At the HSE06 level, Ta2NbN3 [R32] (+3.6% biaxial strain in the (0001) plane, other dimensions held) shows a calculated energy gap of 0.00 eV.

At the PBEsol level, CsSnAs [P6<sub>3</sub>mc, #186] shows a Debye temperature (elastic) of 177.7 K.